Simulation summary

Within r²SCAN+rVV10, P4O9 (Pnma) is found to have a rigidity modulus of 28 GPa and a Young's modulus of 67.3 GPa.

Within r²SCAN, Cu2Au4O3 (#5) (remark: the magnetic order is undecided) is found to have a total magnetic moment per atom of 0.00 μB/atom.

Within r²SCAN+U+rVV10, CoInTeO5 (#4) is found to have a density ρ of 6.72 g cm⁻³ and a formation energy with respect to competing phases of 66 meV per atom.

Within HSE06, Na10CaIn8TiS20 (P2) is found to have a mean atomic volume of 21.0 Å³/atom.

HfSbSiSe6 (#14) was studied in r²SCAN+rVV10, where its mean atomic volume equals 26.1 Å³/atom.

Within r²SCAN, InTaO2 (#194) is found to have a total magnetic moment per atom of 0.00 μB/atom.

Within r²SCAN, Sr2Cu2IrO5 (P-1) is found to have a total magnetic moment per atom of 0.00 μB/atom.

Y2CoVN4 (C2) was studied in r²SCAN, where its maximum atomic magnetic moment μ_max equals 1.72 μB, its saturation magnetization equals 0.00 T and its FM stabilisation energy against the most favourable competing order equals -44 meV per magnetic atom.

Rb2SrBeH6 (P-1) was studied in r²SCAN, where its mean atomic volume equals 17.2 Å³/atom.

Within r²SCAN, CaCdVO3Te (#4) is found to have a density ρ of 4.45 g cm⁻³, a formation energy with respect to competing phases of 173 meV per atom, an energy of cohesion of 4.81 eV atom⁻¹ and a total density of states (TDOS) at E_F of 0.27 per eV per atom.

RuTeS (#14) was studied in r²SCAN+rVV10, where its total magnetic moment per atom equals 0.00 μB/atom.

PtRh2Se5 (#12) was studied in r²SCAN+rVV10, where its mean atomic volume equals 19.5 Å³/atom.

Mg3Pd2In5 (#166) (NSP calculation) was studied in r²SCAN, where its density ρ equals 5.88 g cm⁻³, its energy of cohesion equals 2.75 eV atom⁻¹ and its total density of states (TDOS) at E_F equals 0.469 per eV per atom.

Within r²SCAN+U, MnO(OH) (manganese(III) oxyhydroxide) (#9) is found to have a formation energy of -1.65 eV atom⁻¹. Experimentally, MnO(OH) (monoclinic, P21/c) has a formation enthalpy of -1.5 eV/atom (298 K).

Within r²SCAN+rVV10, AgZn2InSe4 (#121) is found to have a density ρ of 5.59 g cm⁻³, a formation energy with respect to competing phases of 15 meV per atom and an energy of cohesion of 3.15 eV atom⁻¹.

NbN2 (P-3m1) was studied in r²SCAN, where its density ρ equals 6.24 g cm⁻³, its formation energy with respect to competing phases equals 327 meV per atom, its energy of cohesion equals 5.97 eV atom⁻¹ and its total density of states (TDOS) at E_F equals 0.05 per eV per atom.